Calculated properties

Calculations on In2TeS [Ima2] (+2% uniaxial strain along [100]) with r2SCAN meta-GGA yield a mean atomic volume of 30 Å3/atom.
With B3LYP, we obtain for Cd2Mg3Se2Te3 [Cm] a calculated minimum direct band gap of 2.541 eV.
Calculations on Si4C3Ge [Cm] (uniaxial strain ε = -2% along [001]) with DFT (PBEsol) yield a calculated bandgap energy of 0.0 eV.
With SevenNet-l3i5 (machine-learned potential), we obtain for K2CoI4 [P2_1/m] (biaxial ε∥ = -0.8%, (001) plane) an E(ε) − E(0) of 0.182 meV atom⁻¹ and a mean in-plane stress (negative in compression) of -0.084 GPa.
Calculations on Mg2Co [P6222] with DFT-LDA (remark: doubtful: it includes the strain energy of another functional's geometry) yield a heat of formation of 0.1 eV per atom.
With r2SCAN meta-GGA, we obtain for ordered W0.25Mo0.75N [C2/m] (biaxial ε∥ = -2.4%, (100) plane) (remark: doubtful: the cell may not be fully relaxed) a shortest bond length from Mo to its first coordination sphere of 2.163 Å and a longest Mo–neighbour distance in the first coordination sphere of 2.170 Å.
With PET-OMat-S (machine-learned potential), we obtain for L12 PdCo3 (keeping the PdCu3 lattice) (remark: without LO-TO splitting) a highest phonon wavenumber at q = 0 (without LO–TO splitting) of 204 cm⁻¹.
With DFT (PBEsol), we obtain for ordered In0.5Al1.5O3 [Cm] a hole effective mass mh* harmonically averaged over directions of 2.801 m_0.